Computed values

wurtzite AlN [P63mc], Si on Al's site next to Zr on Al's site, charge 0, spin 1, about C1 symmetry / r²SCAN on HSE06 geometries / net spin on all the Al atoms 0.43 electrons / net spin on all the N atoms 0.51 electrons / net spin on all the Si atoms 0.03 electrons / net spin on all the Zr atoms 1.04 electrons
corundum (alumina), Mg$_{\mathrm{Al}}$–Zn$_{\mathrm{Al}}$ center, charge 0, spin 1, about C1 symmetry / DD-PBE0 on HSE06 geometries / net spin on all the Al atoms -0.03 electrons / net spin on all the Mg atoms 0.00 electrons / net spin on all the O atoms 1.91 electrons / net spin on all the Zn atoms 0.13 electrons